Calculated properties

Formula & System & Functional & Remark & Activation energy from the adsorbed state [eV] & Transition state energy ETS referenced to the free reactants [eV] & Backward activation energy Ea,b (adsorbed products as reference) [eV] \\
\hline
a-Si3N4 surface model with 4.3 NH2 sites and 4.3 NH sites per nm² & etch step (*N)3Si(NH2) + HF(g) → (*N)3SiF + NH3(g) (HF replacing NH2), scission of the 1.72 Å bond at the Si with starting Si-N bonds of 1.72, 1.75, 1.77 and 1.77 Å, in-plane cell area 1.16 nm² & HSE06-D3(BJ)//r2SCAN+rVV10 & r2SCAN+rVV10 missed its lab check on barriers; its edge-sharing tetrahedra may be unusually reactive; one patch of a glass that a learned potential made; one site of one small amorphous model; the surface is metastable, as it has a lower form & 1.12 & 0.17 & 1.52 \\